First-principles data

Crystal; Space group; Method; Result
AlRuCoMn; F-43m, No. 216; DFT-r2SCAN; "Al 3p orbital occupancy per atom 2.4; EF-referenced center of mass of the occupied Al 3p partial DOS -3.49 eV"
CaCu4Ga; P-6m2; DFT-r2SCAN; "Cu 3d orbital occupancy per atom 9.8; EF-referenced center of mass of the occupied Cu 3d partial DOS -3.17 eV; Ga 4s orbital occupancy per atom 1.5; EF-referenced center of mass of the occupied Ga 4s partial DOS -6.76 eV; Ga 4p orbital occupancy per atom 3.1; EF-referenced center of mass of the occupied Ga 4p partial DOS -3.00 eV"
Bi2Ti5As2; Cmce, No. 64; DFT-r2SCAN; "As 4s orbital occupancy per atom 1.5; EF-referenced center of mass of the occupied As 4s partial DOS -12.21 eV; As 4p orbital occupancy per atom 3.8; EF-referenced center of mass of the occupied As 4p partial DOS -4.43 eV"
Cr4GaLiSe8; F-43m, No. 216; DFT-r2SCAN; "Ga 4s orbital occupancy per atom 1.1; DOS-weighted average of E − E_VBM over occupied Ga 4s states -7.46 eV; Ga 4p orbital occupancy per atom 1.6; Cr 3d orbital occupancy per atom 4.7; DOS-weighted average of E − E_VBM over occupied Cr 3d states -2.00 eV; Se 4p orbital occupancy per atom 4.6"
ZnCoY6; I4/mmm, No. 139; DFT-r2SCAN; "Y 4d orbital occupancy per atom 2.1; EF-referenced center of mass of the occupied Y 4d partial DOS -1.14 eV; Co 3d orbital occupancy per atom 7.8; EF-referenced center of mass of the occupied Co 3d partial DOS -1.92 eV; Zn 3d orbital occupancy per atom 9.9; EF-referenced center of mass of the occupied Zn 3d partial DOS -7.23 eV"
MgCu8Zn2; Immm; DFT-r2SCAN; "Cu 3d orbital occupancy per atom 9.8; EF-referenced center of mass of the occupied Cu 3d partial DOS -3.15 eV; Zn 3d orbital occupancy per atom 10; EF-referenced center of mass of the occupied Zn 3d partial DOS -7.65 eV"
In3IrSc3Ge2; P-62m, No. 189; DFT-r2SCAN; "Sc 3d orbital occupancy per atom 1.8; EF-referenced center of mass of the occupied Sc 3d partial DOS -2.25 eV; Ir 5d orbital occupancy per atom 8.1; EF-referenced center of mass of the occupied Ir 5d partial DOS -3.08 eV; In 5s orbital occupancy per atom 1.0; EF-referenced center of mass of the occupied In 5s partial DOS -6.94 eV"
EuPd2P2; I4/mmm; DFT-r2SCAN; "Eu 5d orbital occupancy per atom 1.8; Eu 4f orbital occupancy per atom 6.8; EF-referenced center of mass of the occupied Eu 4f partial DOS -0.39 eV; Pd 4d orbital occupancy per atom 9.2; EF-referenced center of mass of the occupied Pd 4d partial DOS -3.56 eV; P 3p orbital occupancy per atom 3.5"